First-principles data

bare (0001)-oriented slab of hexagonal La2O3, F atom (bonded to 4 La of the surface) of reacted MoF6 (split into F5MoO (with O from the slab, on La) and F (on La)), adsorbed at an areal density of 0.83/nm² by r2SCAN ΔSCF on r2SCAN+rVV10 geometries (remark: its lab check passed, but had no case like this; other products may be lower; a little less sure, as it converged slowly) → binding energy E_b of the fluorine 1s level with respect to the vacuum level of the surface without adsorbates (calibrated to one measured line) 689.20 eV
amorphous Si3N4 with 4.3 NH2 and 4.3 NH per nm², F atom (in a molecule with no bond to the surface; bonded to C; one of 6 alike) of intact adsorbed hexafluoroacetylacetone (enol), coverage 0.86 per nm² by r2SCAN ΔSCF on r2SCAN+rVV10 geometries (remark: its lab check passed, but had no case like this; one small patch, and a learned potential made the glass; the surface is metastable, as it has a lower form; at best metastable, as a reacted form is lower; less sure, as electrons probably drifted into a level that the hole pulls down) → binding energy E_b of the fluorine 1s level with respect to the vacuum level of the surface without adsorbates (calibrated to one measured line) 692.89 eV